Computed values

La0.238Nd0.762AlO3 (No. 221), random substitutional alloy; r2SCAN; E_f: -3.57 eV atom⁻¹